First-principles data

A neutral Bi monovacancy in Bi$_{3}$Sc$_{8}$AsTe$_{4}$ [R$\bar{3}$m, #166] (32-atom supercell, referenced to the pure elements) was studied in BEEF-vdW (remark: doubtful: it includes the strain energy of another functional's geometry), where its formation energy equals 2.32 eV.
Within r2SCAN+rVV10, a neutral F monovacancy (next to 1 Cd) in CdK$_{2}$CsF$_{5}$ [Immm, #71] (36-atom supercell, referenced to the pure elements) (remark: doubtful: it includes the strain energy of another functional's geometry) is found to have a formation energy of 5.66 eV.
Pd substituting for Cu in chalcostibite CuSbS2 [Pnma] (1 in 8) was studied in DFT-r2SCAN, where its lattice parameter a equals 6.120 Å, its cell parameter along the b axis equals 3.781 Å, its lattice constant c equals 14.63 Å, its average distance from the dopant site to its 4 nearest neighbors equals 2.391 Å and its per-atom volume change ΔV/V$_{0}$ equals 0.763 %.
Within N12, the (001) surface of TaW2 [C2/m] (18.2 Å film) (remark: doubtful: it includes the strain energy of another functional's geometry) is found to have a specific surface energy of 3.75 J/m^2.
A (100) slab of Ga$_{2}$AgPt$_{2}$ [P4/mbm, #127] (film thickness 3.7 Å) was studied in optB88-vdW (remark: doubtful: it includes the strain energy of another functional's geometry), where its specific surface energy equals 1.43 J/m^2.
Substitutional Al on the Si site (next to 3 Ge and 1 Si) in ordered Ge$_{0.75}$Si$_{0.25}$ [C2, #5] (1 of 6 replaced) was studied in DFT-HSE06, where its computed largest E$_{g}$ near the Fermi energy equals 0.950 eV and its computed energy gap between occupied and unoccupied states equals 0.000 eV.
Within DFT-PBEsol, IrTa$_{3}$Zr$_{2}$ [P6$_{3}$/mmc, #194] is found to have a lowest q = 0 optical phonon frequency ν$_{opt}$ (minus sign if imaginary) of 84.62 1/cm.
A (010) slab of Ir$_{5}$WTi$_{6}$ [Cmmm, #65] (film thickness 6.4 Å) was studied in DFT-r2SCAN, where its electronic density of states near the Fermi level (within about 0.2 eV) equals 0.772 states/eV per atom.
Within HISS, substitutional Ag on the Mo site in 2H-MoTe$_{2}$ (1 of 8 replaced) (remark: doubtful) is found to have a total spin magnetic moment of the cell of 0.500 μB and a highest spin moment of any atom of 1.445 μB.
Within DFT-r2SCAN, Gd substituting for La in LaCuO3 [R-3c] (1 in 8) is found to have an electronic density of states near the Fermi level (within about 0.4 eV) of 0.215 states/eV per atom, a spin polarisation near the Fermi level of -5.55 %, a total spin magnetic moment of the cell of 6.774 μB and a highest spin moment of any atom of 6.948 μB.
In substituting for Sc in ScSnTe [P4/nmm] (1 in 8) was studied in DFT (LDA) (remark: doubtful: it includes the strain energy of another functional's geometry), where its substitutional energy equals 3.05 eV.
CrF$_{5}$ [Pbcm, #57] was studied in DFT-HSE06, where its computed energy gap between occupied and unoccupied states equals 2.916 eV and its highest spin moment of any atom equals 1.022 μB.